DFT results

HgPbGe4Se4Te2 [Cm, no. 8] by DFT-r2SCAN (remark: doubtful: it includes the strain energy of another functional's geometry) → mixing energy relative to PbGe2Se2Te and HgGe2Se2Te in the P3m1 structure 8.609 meV/atom